First-principles data

| formula | system | method | hole mass (harmonic mean over directions) [m_e] | energy relative to the unstrained cell [meV/atom] | mean in-plane stress, positive in tension [GPa] |
|---|---|---|---|---|---|
| alumotantite (aluminum orthotantalate) | biaxially strained by +1% in the (001) plane | DFT-PBEsol | 1.443 | 2.453 | 4.179 |